Formula; Method; Remark; Static permittivity of the film along the normal
Cm ScAl3N4(010)/1L MoSe2 junction; r2SCAN+rVV10; this method missed its lab check; 9.16
P21 HfZrO4(001)/I4/mmm WSi2(001) junction; r2SCAN+rVV10; this method missed its lab check; 19.9
R-3m YOF(01-12)/Im-3m Mo(111) junction; r2SCAN+rVV10; this method missed its lab check; 12.0
Pca21 ZrO2(100)/Im-3m Ta(100) junction; r2SCAN+rVV10; this method missed its lab check; 21.1
P42/mnm MgF2(101)/Fm-3m Ir(111) junction; r2SCAN+rVV10; this method missed its lab check; 4.80
P21/c La2SiO5(010)/Fm-3m TaC(100) junction; r2SCAN+rVV10; this method missed its lab check; 14.8
P63mc AlN(11-20)/P4/mmm TiAl(101) junction; r2SCAN+rVV10; this method missed its lab check; 7.85
P42/mnm MgF2(101) on P63/mmc Ru(0001); r2SCAN+rVV10; this method missed its lab check; 4.80